{"formula": "La2Rh4ZnGa3", "sg": "P-4m2", "case": "neutral v_Ga center (5-fold site), 30 atoms/cell", "xc": "HSE", "density of states within about 0.4 eV of the Fermi energy [states/eV per atom]": 0.362}
{"formula": "CaMgSc4O8", "sg": "R3m", "case": "Ba substituting for Ca, 1 in 4", "xc": "r²SCAN", "ΔE_sub [eV]": 3.34}
{"formula": "La4PdPSeS", "sg": "P2/m", "xc": "HSE", "polycrystalline P-wave velocity [km s⁻¹]": 4.413, "shear sound speed (polycrystalline) [km s⁻¹]": 2.380, "Debye temperature derived from elastic moduli [K]": 262.5}
{"formula": "Ag5F3Br2", "sg": "C2/m", "case": "neutral Ag_i center, 30-atom host supercell, chemical potentials taken from the elemental phases", "xc": "GGA-PBEsol", "formation energy E_f [eV]": 0.76}
{"formula": "Ca5Ge3H", "sg": "I4/mcm", "case": "neutral H_i center, 36-atom host supercell, chemical potentials taken from the elemental phases", "xc": "LDA", "remark": "doubtful: it includes the strain energy of another functional's geometry", "formation energy E_f [eV]": -0.45}
{"formula": "PbOsO3", "sg": "I41/amd", "case": "neutral Pb vacancy, 40-atom cell, from the pure elements", "xc": "BEEF-vdW", "remark": "doubtful: it includes the strain energy of another functional's geometry", "formation energy E_f [eV]": 0.72}
{"formula": "CrCuAl2", "sg": "P4/mmm", "case": "Ti_Cr center, on 1 of 8 sublattice sites", "xc": "SevenNet-l3i5 (machine-learned potential)", "remark": "doubtful: it relaxed to a cell whose proportions differ from the given one's by over 8%", "ΔE_sub [eV]": -0.60}
{"formula": "hexagonal LaBr3", "sg": "P63/m", "case": "(0001) surface, 20.0 Å film", "xc": "r²SCAN", "γ_surf [J/m^2]": 0.33}
{"formula": "ordered LaSi0.875Ge0.125", "sg": "Cm", "xc": "PET-MAD-S 1.6 (machine-learned potential)", "polycrystalline shear modulus in the Voigt-Reuss-Hill approximation [GPa]": 29.93, "Young's modulus E in the Hill approximation [GPa]": 76.87, "highest zone-center phonon frequency of the computed cell [cm⁻¹]": 276.8, "E_mix (ref. LaGe and LaSi, both Cmcm) [meV atom⁻¹]": 2.696, "Hill-averaged Poisson ratio": 0.284, "polycrystalline P-wave velocity [km s⁻¹]": 4.217}
{"formula": "Sc6MnBi2", "sg": "P-62m", "case": "Si_Bi center, Si doping level: 25%", "xc": "r²SCAN", "density of states within about 0.4 eV of the Fermi energy [states/eV per atom]": 0.514, "spin polarization ratio near the Fermi energy [%]": 10.62, "total magnetic moment per cell [μ_B]": 2.334, "largest atomic spin magnetic moment [μ_B]": 3.569}
{"formula": "ordered BiSeCl0.5I0.5", "sg": "P3m1", "case": "S_I center, on 1 of 4 sublattice sites", "xc": "r²SCAN+D3(BJ)", "total magnetic moment per cell [μ_B]": 1, "largest atomic spin magnetic moment [μ_B]": 0.309}
{"formula": "ZrSe5", "sg": "Cmcm", "xc": "r²SCAN+D3(BJ)", "volume [Å³/atom]": 26.2}
{"formula": "Zr4ZnIn(1 0 0) slab", "sg": "C2/m", "case": "film 14.6 angstroms in thickness", "xc": "GGA-PBEsol", "γ_surf [J/m^2]": 2.25}
{"formula": "MgPd2Zn5", "sg": "C2/m", "xc": "HSE", "remark": "doubtful", "density of states within about 0.4 eV of the Fermi energy [states/eV per atom]": 0.234}
{"formula": "pyrite-type zinc peroxide", "case": "P_O center, on 1 of 32 sublattice sites", "xc": "r²SCAN", "unit cell dimension a [Å]": 4.917, "mean shortest interatomic distance from the doping site [Å]": 1.634, "relative variation of the volume per atom [%]": 2.766}
{"formula": "NpSbSe", "sg": "P4/nmm", "case": "Br_Se center, on 1 of 8 sublattice sites", "xc": "HISS", "total magnetic moment per cell [μ_B]": 31.49, "largest atomic spin magnetic moment [μ_B]": 3.759}
{"formula": "VNi", "sg": "Pnma", "xc": "AM05", "density of states within about 0.4 eV of the Fermi energy [states/eV per atom]": 1.064}
{"formula": "indium(I) selenide(0001) slab", "sg": "P63/mmc", "case": "film 16.9 angstroms in thickness", "xc": "r²SCAN+SOC", "density of states within about 0.2 eV of the Fermi energy [states/eV per atom]": 0.290}
{"formula": "TlSe-type In0.5Ga0.5Se", "case": "Hg_Ga center, on 1 of 8 sublattice sites", "xc": "HSE", "density of states within about 0.4 eV of the Fermi energy [states/eV per atom]": 0.190}
{"formula": "Ta2W3Mo4(11-20) slab", "sg": "P-3m1", "case": "film 8.9 angstroms in thickness", "xc": "HSE", "density of states within about 0.2 eV of the Fermi energy [states/eV per atom]": 0.548}
{"formula": "beta-germanium(IV) nitride", "sg": "P63/m", "case": "Ni_Ge center, Ni doping level: 8.33%", "xc": "B3PW91", "remark": "doubtful: the moment doesn't fit the electron count, so bands are partly filled on this k-mesh", "calculated largest eigenvalue gap in the neighborhood of the Fermi level [eV]": 1.063, "calculated occupied-unoccupied gap [eV]": 0.000, "total magnetic moment per cell [μ_B]": 3, "largest atomic spin magnetic moment [μ_B]": 1.814}
{"formula": "Ru5Co", "sg": "R32", "case": "(10-10) surface, 6.6 Å film", "xc": "HSE", "density of states within about 0.2 eV of the Fermi energy [states/eV per atom]": 0.549, "spin polarization ratio near the Fermi energy [%]": 5.67, "largest atomic spin magnetic moment [μ_B]": 2.365}
{"formula": "MgSc2Ir", "sg": "Fm-3m", "xc": "HSE", "remark": "doubtful: it includes the strain energy of another functional's geometry", "formation energy from the elements [eV per atom]": -0.68}
{"formula": "RbSb(0 0 1) slab", "sg": "P212121", "case": "film 6.4 angstroms in thickness", "xc": "TM", "remark": "doubtful: it includes the strain energy of another functional's geometry", "γ_surf [J/m^2]": 0.20}